{"formula": "Cu₅SiSn", "sg": "P4/mmm, tetragonal", "xc": "SevenNet-0 (machine-learned potential)", "bulk modulus K [GPa]": 105}
{"formula": "GaClBr2", "sg": "P1", "case": "on the lattice of InClBr2", "xc": "rVV10", "lowest Γ-point phonon frequency excluding acoustic modes (imaginary reported as negative) [cm-1]": 50.35}